First-principles data

niobium phosphide [I4$_1$md], freestanding (112) thin film (t = 1.09 nm), 10-atomic-layer slab, asymmetric termination, ordered F adsorption on the Nb-terminated top side at a coverage of 3.4 × 10¹⁴ atoms/cm²
functional: r2SCAN meta-GGA
remark: magnetic here, unlike the bulk, perhaps spuriously
relaxed interlayer spacing (layers 1 and 2 from the top): 0.181 Å
relaxed interlayer spacing (layers 2 and 3 from the top): 1.889 Å
relaxed interlayer spacing (layers 3 and 4 from the top): 0.387 Å

Cu [Fm-3m], free-standing 1.14 nm thick (110) film, 9 atomic layers, with 5.5 O atoms/nm² adsorbed in an ordered layer on the top face
functional: r2SCAN meta-GGA
relaxed interlayer spacing (layers 1 and 2 from the top): 1.241 Å
relaxed interlayer spacing (layers 2 and 3 from the top): 1.268 Å
relaxed interlayer spacing (layers 3 and 4 from the top): 1.270 Å

AlOs [Pm$\bar{3}$m], freestanding (100) thin film (t = 0.45 nm), atomic layers: 3, termination: Al on both faces
functional: r2SCAN meta-GGA
remark: the relaxation wasn't fully converged; magnetic here, unlike the bulk, perhaps spuriously
relaxed interlayer spacing (layers 1 and 2 from the top): 1.388 Å
relaxed interlayer spacing (layers 2 and 3 from the top): 1.388 Å

copper dialuminide [I4/mcm], freestanding (110) thin film (t = 3.11 nm), 29 atomic layers, Al termination on both faces, as-cut d$_{12}$ = 1.35 Å to the subsurface Al layer, ordered H overlayer on the top face, coverage 4.9 atoms nm⁻²
functional: r2SCAN meta-GGA
relaxed interlayer spacing (layers 1 and 2 from the top): 1.403 Å
relaxed interlayer spacing (layers 2 and 3 from the top): 0.691 Å
relaxed interlayer spacing (layers 3 and 4 from the top): 0.813 Å

Re [P63/mmc], free-standing 4.02 nm thick (0001) film, 18 atomic layers
functional: r2SCAN meta-GGA
relaxed interlayer spacing (layers 1 and 2 from the top): 2.084 Å
relaxed interlayer spacing (layers 2 and 3 from the top): 2.319 Å
relaxed interlayer spacing (layers 3 and 4 from the top): 2.162 Å

tungsten disilicide [I4/mmm], freestanding (110) thin film (t = 1.14 nm), 5-atomic-layer slab, ordered N adsorption on the top side at a coverage of 5.6 × 10¹⁴ atoms/cm²
functional: r2SCAN meta-GGA
relaxed interlayer spacing (layers 1 and 2 from the top): 2.331 Å
relaxed interlayer spacing (layers 2 and 3 from the top): 2.271 Å
relaxed interlayer spacing (layers 3 and 4 from the top): 2.278 Å

WC [P-6m2], free-standing 1.28 nm thick (0001) film, 9 atomic layers, both faces W-terminated, with 6.8 H atoms/nm² adsorbed in an ordered layer on the top face
functional: r2SCAN meta-GGA
relaxed interlayer spacing (layers 1 and 2 from the top): 1.358 Å
relaxed interlayer spacing (layers 2 and 3 from the top): 1.443 Å
relaxed interlayer spacing (layers 3 and 4 from the top): 1.408 Å

zirconium trialuminide [I4/mmm], freestanding (101) thin film (t = 1.22 nm), D0₂₃, 25 atomic layers, symmetric Al termination, cleaved 0.49 Å above the next Al plane
functional: r2SCAN meta-GGA
relaxed interlayer spacing (layers 1 and 2 from the top): 0.577 Å
relaxed interlayer spacing (layers 2 and 3 from the top): 0.486 Å
relaxed interlayer spacing (layers 3 and 4 from the top): 0.333 Å

W [Im-3m], free-standing 1.12 nm thick (110) film, 5 atomic layers, with 7 Cl atoms/nm² adsorbed in an ordered layer on the top face
functional: r2SCAN meta-GGA
relaxed interlayer spacing (layers 1 and 2 from the top): 2.182 Å
relaxed interlayer spacing (layers 2 and 3 from the top): 2.250 Å
relaxed interlayer spacing (layers 3 and 4 from the top): 2.251 Å

Al$_3$Ru$_2$ [I4/mmm], freestanding (101) thin film (t = 0.66 nm), 11-atomic-layer slab with two Al-terminated surfaces, each cleaved 0.58 Å above the underlying Al layer
functional: r2SCAN meta-GGA
relaxed interlayer spacing (layers 1 and 2 from the top): 0.338 Å
relaxed interlayer spacing (layers 2 and 3 from the top): 0.622 Å
relaxed interlayer spacing (layers 3 and 4 from the top): 0.427 Å